Simulation summary

When the reaction HfCp2Me2 → Hf(C5H5)Me2* + C5H5* (HfCp2Me2 = bis(cyclopentadienyl)dimethylhafnium) at a full inhibitor layer of acetic acid (bound by AcOH → C2H3O2* + ½ H2; 7.6 per nm²), less one molecule per cell, on bare Ru(0001) surface (surface cell area 1.57 nm², p = 10 Pa) is calculated with transition-state theory on r²SCAN+rVV10 (remark: not checked against measurements; a surface atom is drawn up, over an unknown barrier; from a constrained structure, not a true saddle; with estimated vibrations), the lg(A/s⁻¹) for the forward reaction of the adsorbed reactant, T = 250 °C is 10.6 and the decadic logarithm of the rate coefficient in s⁻¹ for reaction out of the adsorbed state at 250 °C is -48.2. We ran transition-state theory on optB88-vdW//r²SCAN+rVV10 on the reaction Mo(CO)6 → Mo(CO)5* + CO* at a full inhibitor layer of (dimethylamino)dimethyl(octyl)silane (bound by SiMe2(nOct)(NMe2) → SiC11H26N* + CH3*; 1.3 per nm²) on bare W(110) (1.48 nm² cell, gas at 10 Pa) (remark: not checked against measurements; from a constrained structure, not a true saddle; the inhibitors move aside, over an unknown barrier; the rate leaves out the wait in a deeper state, so may be far too fast; the top may be a constrained point on the way into the layer; with estimated vibrations) and found that its Arrhenius activation energy of the surface reaction starting from the adsorbed state at 250 °C is 0.73 eV, its decadic logarithm of the rate coefficient in s⁻¹ for reaction out of the adsorbed state at 250 °C is 5.0, its log10 of the rate constant of the reverse reaction in s⁻¹ at 250 °C is -12.7 and its log10 of the fraction of impinging molecules that react at 250 °C is -4.4. When the reaction C5H13O2Si* + H2 → C5H14O2Si + H* at a full inhibitor layer of trimethoxy(propyl)silane (bound by Si(nPr)(OMe)3 + H* → SiC5H13O2* + CH4O; 1.8 per nm²) on O-covered TiN(111) (1 ML O in the sites the next N layer would occupy), 1/3 of the O carrying H (1.62 nm² of surface per supercell) is calculated with RPBE//r²SCAN+rVV10 (remark: r2SCAN+rVV10 missed its lab check on layers' densities and losses; a lower path may exist), the activation barrier from the adsorbed state is 2.71 eV and the transition-state energy referenced to the reactants at infinite separation is 2.83 eV. When the reaction RuCpEt(CO)2 → Ru(C5H5)Et(CO)* + CO (RuCpEt(CO)2 = dicarbonyl(cyclopentadienyl)(ethyl)ruthenium) at a full inhibitor layer of acetic acid (bound by AcOH + OH* → C2H3O2* + H2O; 3.4 per nm²), less one molecule per cell, on OH-terminated amorphous SiO2 (4.1 OH nm⁻²) (surface cell area 1.45 nm², p = 10 Pa) is calculated with transition-state theory on ωB97M-V//r²SCAN+rVV10 (remark: not checked against measurements; an unconfirmed saddle; one patch of a glass that a learned potential made; the slab has a lower form; with estimated vibrations), the decadic logarithm of the rate coefficient in s⁻¹ for reaction out of the adsorbed state at 250 °C is -6.3. When trimethylindium adsorbed on a full inhibitor layer of (dimethylamino)trimethylsilane (bound by SiMe3(NMe2) + H* → SiC3H9* + C2H7N; 2.5 per nm²), less one molecule per cell, on amorphous HfO2 with 6.7 OH per nm² (1.19 nm² cell, gas at 10 Pa) is calculated with transition-state theory on r²SCAN+rVV10 (remark: not checked against measurements; one patch of a glass that a learned potential made; with estimated vibrations), the log10 of the equilibrium fractional coverage of the molecular (non-dissociated) precursor state at 250 °C, ignoring its reactions is -3.8. When the reaction [C5H7O2]* + Ru(chd)(CO)3 → [C5H7O2]Ru(chd)(CO)2* + CO (Ru(chd)(CO)3 = tricarbonyl(1,3-cyclohexadiene)ruthenium) at a full inhibitor layer of acetylacetone (enol) (bound by Hacac → C5H7O2* + ½ H2; 2.7 per nm²), less one molecule per cell, on bare Cu(111) surface (surface cell area 1.48 nm², p = 10 Pa) is calculated with transition-state theory on r²SCAN+rVV10 (remark: not checked against measurements; from a constrained structure, not a true saddle; with estimated vibrations), the log10 of the net rate per site in s⁻¹ at 150 °C, ignoring competing reactions is -11.0, the log10 of the net rate per site in s⁻¹ at 250 °C, ignoring competing reactions is -6.9 and the log10 of the net rate per site in s⁻¹ at 350 °C, ignoring competing reactions is -5.6.